Calculated properties

We ran HSE06 hybrid DFT on Cs$_8$S$_2$TeSe [C2/m, #12] (remark: doubtful: it includes the strain energy of another functional's geometry) and found that its E$_{mix}$ (ref. Cs$_4$SSe and Cs$_4$STe, both R$\bar{3}$m) is 1.495 meV/atom.